Simulation summary

Calculations on calcium- and germanium-codoped wurtzite AlN, with 25% and 25% of cation sites occupied, respectively (fully relaxed, one Al24Ca12Ge12N48 SQS, uniform switching through the layered hexagonal (P6_3/mmc) structure) with DFT (PBEsol) (remark: the same calculation in r2SCAN+rVV10 missed its lab check; real films switch at far lower fields) yield an Ec,int from the path's maximum slope, forward direction of 30.6 MV/cm and an intrinsic coercive field from the maximum slope of the switching path, backward of 28.1 MV/cm.

Calculations on polar orthorhombic (Pca21) ZrO2 with Al on 3.12% of the cation sites and Cl on 1.56% of the anion sites (stress-free, one quasi-random Zr31AlO63Cl cell, uniform polarization reversal with oxygen crossing the cation planes, through Pbcm) with DFT (PBEsol) (remark: the same calculation in r2SCAN+rVV10 missed its lab check; real films switch at far lower fields) yield an Ec,int from the path's maximum slope, forward direction of 13.1 MV/cm and an intrinsic coercive field from the maximum slope of the switching path, backward of 13.1 MV/cm.

With DFT (PBEsol), we obtain for calcium- and titanium-codoped wurtzite Al0.75Sc0.25N, with 8.33% and 8.33% of cation sites occupied, respectively (fully relaxed, one Al28Sc12Ti4Ca4N48 SQS, uniform switching through the layered hexagonal (P6_3/mmc) structure) (remark: the same calculation in r2SCAN+rVV10 missed its lab check; real films switch at far lower fields) an Ec,int from the path's maximum slope, forward direction of 8.7 MV/cm and an intrinsic coercive field from the maximum slope of the switching path, backward of 7.0 MV/cm.

Calculations on polar o-ZrO2 with 12.5% of the cations replaced by Ce ((001) layer under equibiaxial strain of +2%, one Zr28Ce4O64 special quasi-random cell, domain-wall-free switching with interchange of spacer and polar sublayers) with DFT (PBEsol) (remark: the same calculation in r2SCAN+rVV10 missed its lab check; real films switch at far lower fields) yield an Ec,int from the path's maximum slope, forward direction of 19.5 MV/cm and an intrinsic coercive field from the maximum slope of the switching path, backward of 21.9 MV/cm.

With r2SCAN+rVV10, we obtain for Pca2₁ HfO2 with Y on 3.12% and V on 3.12% of the cation sites (fully relaxed, one Hf30YVO64 SQS, uniform switching through the tetragonal P4_2/nmc structure) (remark: this method missed its lab check; the tetragonal structure is distorted; real films switch at far lower fields) an Ec,int from the path's maximum slope, forward direction of 17.9 MV/cm and an intrinsic coercive field from the maximum slope of the switching path, backward of 15.1 MV/cm.

Calculations on polar orthorhombic (Pca21) Hf0.5Zr0.5O2 with Ti on 12.5% of the cation sites ((001) film at -2% biaxial strain, one quasi-random Hf14Zr14Ti4O64 cell, uniform polarization reversal with oxygen crossing the cation planes, through Pbcm) with DFT (r2SCAN) (remark: the same calculation in r2SCAN+rVV10 missed its lab check; real films switch at far lower fields) yield an Ec,int from the path's maximum slope, forward direction of 13.2 MV/cm and an intrinsic coercive field from the maximum slope of the switching path, backward of 13.3 MV/cm.

With DFT (LDA), we obtain for Pca2₁ ZrO2 with 6.25% In on cation sites, compensated by vacancies on 1.56% of O sites ((111) layer under equibiaxial strain of -2%, one Zr30In2O63 special quasi-random cell, domain-wall-free switching with interchange of spacer and polar sublayers) (remark: the same calculation in r2SCAN+rVV10 missed its lab check; real films switch at far lower fields) an Ec,int from the path's maximum slope, forward direction of 9.9 MV/cm and an intrinsic coercive field from the maximum slope of the switching path, backward of 7.6 MV/cm.

Calculations on polar orthorhombic (Pca21) Hf0.5Zr0.5O2 with Sc on 6.25% of the cation sites and W on 3.12% of the cation sites (stress-free, one quasi-random Zr15Hf14Sc2WO64 cell, uniform polarization reversal with the polar and spacer layers swapping roles) with r2SCAN+rVV10 (remark: this method missed its lab check; another path to the same state is lower; real films switch at far lower fields) yield an Ec,int from the path's maximum slope, forward direction of 13.7 MV/cm and an intrinsic coercive field from the maximum slope of the switching path, backward of 14.6 MV/cm.

Calculations on Pca2₁ HfO2 with 6.25% Ca on cation sites, compensated by vacancies on 3.12% of O sites ((111) film, 0% biaxial strain, Hf30Ca2O62 SQS cell, homogeneous polarization switching via the tetragonal phase) with DFT (LDA) (remark: the same calculation in r2SCAN+rVV10 missed its lab check; the tetragonal structure is distorted; real films switch at far lower fields) yield an Ec,int from the path's maximum slope, forward direction of 15.4 MV/cm and an intrinsic coercive field from the maximum slope of the switching path, backward of 11.1 MV/cm.

Calculations on Pca2₁ ZrO2 with 6.25% Lu on cation sites, compensated by vacancies on 1.56% of O sites ((111)-oriented film at +2% epitaxial strain, biaxial, one Zr30Lu2O63 special quasirandom structure, uniform switching through the Pbcm phase, oxygen ions passing through the cation planes) with r2SCAN+rVV10 (remark: this method missed its lab check; real films switch at far lower fields) yield an Ec,int from the path's maximum slope, forward direction of 15.3 MV/cm and an intrinsic coercive field from the maximum slope of the switching path, backward of 15.5 MV/cm.

Calculations on Pca2₁ ZrO2 with 6.25% Er on cation sites, compensated by vacancies on 1.56% of O sites ((111)-oriented film at +2% epitaxial strain, biaxial, one Zr30Er2O63 special quasirandom structure, uniform switching through the Pbcm phase, oxygen ions passing through the cation planes) with DFT (r2SCAN) (remark: the same calculation in r2SCAN+rVV10 missed its lab check; real films switch at far lower fields) yield an Ec,int from the path's maximum slope, forward direction of 17.2 MV/cm and an intrinsic coercive field from the maximum slope of the switching path, backward of 16.0 MV/cm.

With DFT (LDA), we obtain for Pca21 Hf0.5Zr0.5O2 with Se replacing 3.12% of the anions (fully relaxed, one Hf16Zr16O62Se2 SQS, uniform switching through the tetragonal P4_2/nmc structure) (remark: the same calculation in r2SCAN+rVV10 missed its lab check; the tetragonal structure is distorted; real films switch at far lower fields) an Ec,int from the path's maximum slope, forward direction of 16.2 MV/cm and an intrinsic coercive field from the maximum slope of the switching path, backward of 15.6 MV/cm.